Calculated properties

compound & symmetry & theory & remark & formation energy [eV/atom] \\
\hline
rhombohedral BaCa₆ & No. 148 & MS-PBEl & doubtful: it includes the strain energy of another functional's geometry & 0.1 \\
orthorhombic NbPtGe & No. 62 & SevenNet-l3i5 (machine-learned potential) & - & -0.6 \\